Compound  Case  Theory  Remark  Activation barrier (from the adsorbed state) [eV]  Transition-state energy (relative to the separated reactants) [eV]  Reverse barrier (from the adsorbed products) [eV]
Ge(111), with one H on each top Ge atom  etch step (*Ge)SiH(OH)2 + HF(g) + H2O(g) → *GeH + H2O(g) + SiHF(OH)2(g) (HF breaking the last Si-Ge back bond, with H2O as the proton's relay), 1.25 nm² cell  HSE06-D3(BJ)//r2SCAN+rVV10  r2SCAN+rVV10 missed its lab check on barriers  1.15  0.07  1.76